DFT results

Task: estimate the PBEsol ΔSCF on r2SCAN+rVV10 geometries result for a C atom (bonded to 2 H and 2 C) of intact adsorbed (2,4-dimethylpentadienyl)(ethylcyclopentadienyl)ruthenium on dried amorphous SiO2 surface with strained, exposed Si and a free OH density of 1.4 nm⁻² (coverage 0.69 per nm²) (remark: its lab check passed, but had no case like this; one small patch, and a learned potential made the glass; the surface is metastable, as it has a lower form).
Answer: C 1s core ionization energy (relative to the vacuum level of the surface with no adsorbate, calibrated using one experimental peak) 292.20 eV